formula; case; method; remark; XPS chemical shift of Ru 3d5/2 from the substrate component [eV]
RuAl(110) (clean surface); "surface Ru atom (bonded to 6 Al and 4 Ru, and to O of the adsorbate; level with the adsorbate-free surface's top heavy atom) beside intact adsorbed MoOCl4, surface coverage 1.00 nm⁻²"; PBEsol ΔSCF on r²SCAN+rVV10 geometries; "its lab check passed, but had no case like this; at best metastable, as a reacted form is lower"; -0.13